DFT results

At the r2SCAN level, PtRu2 (I4/mmm, tetragonal) shows a ⟨ε2^inter⟩ (800–2500 nm) of 91.